{"formula": "fluorinated α-Al2O3(0001), with 15.3 F per nm²", "case": "reaction AlCl* + 2 F* → Al vacancy + AlF2Cl(g) at a top Al atom (originally bonded to 3 O and 3 F), 1.37 nm² cell", "xc": "rev-vdW-DF2//r2SCAN+rVV10", "remark": "not checked against measurements", "etch product desorption energy [eV]": 3.14}
{"formula": "β-ZrF₄(1̄11) slab", "case": "reaction Zr(C2H5)* + 3 F* → Zr vacancy + ZrF3(C2H5)(g) at a top Zr atom (originally bonded to 6 F), 1.80 nm² supercell", "xc": "r2SCAN+rVV10", "remark": "not checked against measurements", "etch product desorption energy [eV]": 2.82}
{"formula": "HfF₄(100)", "case": "reaction Hf(NMe2)* + 3 F* → Hf vacancy + HfF3(NMe2)(g) at a top Hf atom (originally bonded to 6 F), 1.52 nm² supercell", "xc": "ωB97M-V//r2SCAN+rVV10", "remark": "not checked against measurements", "etch product desorption energy [eV]": 4.09}
{"formula": "GaF₃(011̄2) with one added GaF₃ unit", "case": "reaction Ga* + 3 F* → GaF3(g) at the added Ga atom (originally bonded to 6 F), 2.01 nm² supercell", "xc": "HSE06-D3(BJ)//r2SCAN+rVV10", "remark": "not checked against measurements", "etch product desorption energy [eV]": 2.49}
{"formula": "HfF₄(100)", "case": "reaction HfCl2* + 2 F* → Hf vacancy + HfF2Cl2(g) at a top Hf atom (originally bonded to 6 F), 1.52 nm² supercell", "xc": "r2SCAN+rVV10", "remark": "not checked against measurements; a state may be metastable", "etch product desorption energy [eV]": 3.41}
{"formula": "bare monoclinic HfO2(-111)", "case": "reaction Hf(hfac)4* + 4 H* (on O) → Hf vacancy holding 4 H + Hf(hfac)4(g) at a top Hf atom (originally bonded to 6 O), 1.31 nm² cell", "xc": "ωB97M-V//r2SCAN+rVV10", "remark": "not checked against measurements; a state may be metastable; crowded by its periodic images", "etch product desorption energy [eV]": 3.85}
{"formula": "NiO (100) surface, no adsorbates", "case": "reaction Ni(CH3COO)2* + 2 H* (on O) → Ni vacancy holding 2 H + Ni(CH3COO)2(g) at a top Ni atom (originally bonded to 5 O), 1.38 nm² supercell", "xc": "HSE06-D3(BJ)//r2SCAN+rVV10", "remark": "not checked against measurements; a structure isn't fully relaxed; another spin state is close in energy", "etch product desorption energy [eV]": 3.28}
{"formula": "α-AlF₃ (112̄0)", "case": "reaction Al(CH3)3* → Al vacancy + Al(CH3)3(g) at a top Al atom (originally bonded to 5 F), 1.39 nm² supercell", "xc": "ωB97M-V//r2SCAN+rVV10", "remark": "not checked against measurements; a state may be metastable; includes a rearrangement of the surface", "etch product desorption energy [eV]": 2.12}